monoclinic Li6 Mn2 N2 O1 S1 (space group Pc, #7); r²SCAN; density 2.72 g/cm³; energy above competing phases 74 meV/atom; cohesive energy 3.71 eV/atom